Within HSE06@PBE, K$_2$Na$_2$OI$_2$ in I4/mmm, no. 139 ((001) plane strained biaxially by +2.4%) is found to have a computed energy band gap of 2.98 eV.